Ti2Mo6Al in C2/m, (001) surface, 9.6 Å film | r²SCAN | mean distance to the nearest neighbour 2.593 Å | distance between the film's outermost nuclei 8.747 Å | shortest distance between two atoms 2.490 Å
Mg2CoH5 in P4/nmm, neutral magnesium antisite on the cobalt site (MgCo), calculated in a cell of 32 atoms | revTPSS (remark: doubtful: the moment doesn't fit the electron count, so bands are partly filled on this k-mesh) | net spin moment of the cell 0.561 μB | largest spin moment on one atom 0.170 μB